{"compound": "unsupported 6-cation-layer ZrO2 (-111) slab cleaved from the monoclinic P21/c phase", "system": "bare 2×1 supercell of 89 Å² with 2 Y substituting for Zr and 1 O vacancy, dopants in cation layer 2 from the surface", "method": "PBEsol on r2SCAN+rVV10 geometries", "remark": "the same calculation in r2SCAN+rVV10 missed its lab check; includes a move of the O vacancy to the surface", "dopant segregation energy E_seg referenced to the film's middle layers (negative when segregation is favoured) [eV per Y]": -0.284}
{"compound": "unsupported 6-cation-layer Hf0.5Zr0.5O2 (-111) slab cleaved from the monoclinic P21/c phase", "system": "Hf and Zr in alternate planes, bare, doped with 1 Y for Hf and 1 interstitial H per 44 Å² cell, dopants in the outermost cation layer", "method": "one-shot HSE06 on r2SCAN+rVV10 orbitals and geometries", "remark": "the same calculation in r2SCAN+rVV10 missed its lab check", "dopant segregation energy E_seg referenced to the film's middle layers (negative when segregation is favoured) [eV per Y]": -1.770}
{"compound": "a free-standing (101) film of 6 cation layers cut from anatase (I41/amd) TiO2", "system": "2×1 cell, bare, doped with 1 Y for Ti and 1 interstitial H per 39 Å² cell, dopants in the second cation layer", "method": "LDA on r2SCAN+rVV10 geometries", "remark": "the same calculation in r2SCAN+rVV10 missed its lab check", "dopant segregation energy E_seg referenced to the film's middle layers (negative when segregation is favoured) [eV per Y]": -0.082}